Calculated properties

compound; space group; functional; net spin moment [μB/atom]
ZnLiCl3; R-3; HSE06; 0.00